HSE06 hybrid DFT gives Ga2Al2TeSe5 (P1) an energy of mixing from GaAlTe3 and GaAlSe3 in the Cc structure of 13.82 meV/atom.